N-Nb₂O₅ in #12 by MPB, on r2SCAN with the gap of HSE06 → lower wavelength bound of a waveguide's anomalous-dispersion regime 713 nm
BaHgS₂ in #26 by MPB, on r2SCAN+rVV10 with the gap of HSE06 → lower wavelength bound of a waveguide's anomalous-dispersion regime 909 nm
K₂WO₄ in #12 by MPB, on r2SCAN with the gap of HSE06 → lower wavelength bound of a waveguide's anomalous-dispersion regime 706 nm
BaCdGeTe₄ in #40 by MPB, on r2SCAN+rVV10 with the gap of HSE06 (remark: the shortest wavelength that was tried) → lower wavelength bound of a waveguide's anomalous-dispersion regime 1128 nm
ilmenite CdSnO₃ by MPB, on r2SCAN with the gap of HSE06 → lower wavelength bound of a waveguide's anomalous-dispersion regime 702 nm
Ag2ZnIn2S5 in C2221, gap: own by MPB, on r2SCAN → lower wavelength bound of a waveguide's anomalous-dispersion regime 1468 nm
thortveitite-type In₂Si₂O₇ by MPB, on r2SCAN with the gap of HSE06 → lower wavelength bound of a waveguide's anomalous-dispersion regime 620 nm
cubic Pb₂ScTaO₆, gap: G0W0 by MPB, on r2SCAN with the gap of G0W0@r2SCAN → lower wavelength bound of a waveguide's anomalous-dispersion regime 609 nm
Ba₅Bi₂O₂ in #123 by MPB, on r2SCAN with the gap of HSE06 (remark: the shortest wavelength that was tried) → lower wavelength bound of a waveguide's anomalous-dispersion regime 1900 nm
Sr₂GaTaO₆ in #87 by MPB, on r2SCAN with the gap of HSE06 → lower wavelength bound of a waveguide's anomalous-dispersion regime 575 nm
Rb2Mg2Si2O7 in P-31m by MPB, on r2SCAN with the gap of HSE06 → lower wavelength bound of a waveguide's anomalous-dispersion regime 554 nm
Li₂CaGeO₄ in #121 by MPB, on r2SCAN with the gap of HSE06 → lower wavelength bound of a waveguide's anomalous-dispersion regime 631 nm